First-principles data

L12 NbRu3 (space group Pm-3m) by GGA-PBEsol → rigidity modulus 143 GPa, Young modulus 370 GPa
Ca4MnTiO8 (space group Cmmm) by r2SCAN+U → mass per unit volume 3.89 g/cm^3, signed distance to the hull of all other phases (positive above) 14 meV atom⁻¹
Mo₇Tc (space group P4/mmm, No. 123) by isotropic Eliashberg theory in r2SCAN → T_c (isotropic Migdal–Eliashberg) 10.7 K
La2Ir5B4 (space group Fmmm) by r²SCAN → rigidity modulus 120 GPa, Young modulus 304 GPa